Calculated properties

Task: estimate the SevenNet-0 (machine-learned potential) result for Ga3AlSe6 in Cm (remark: doubtful: it relaxed to a cell whose proportions differ from the given one's by over 8%).
Answer: bulk modulus 17 GPa

Q: What does HSE06@PBE give for Sn3GeS4Se4 in P-3m1?
A: The calculated band gap is 0.8 eV.

Task: estimate the GGA-PBEsol result for Cs3BrI2 in C2/m (under 3 GPa pressure).
Answer: lattice constant a 17.88 Å, lattice constant b 5.958 Å, lattice constant c 10.33 Å, density 5.413 g/cm³, mean distance to the nearest neighbour 3.593 Å and shortest distance from Br to its first shell of neighbours 3.549 Å

Q: What does HSE06@PBE give for HgZnS2 in P3m1 ((10-10)-plane biaxial strain: -1%)?
A: The calculated smallest direct gap is 1.475 eV.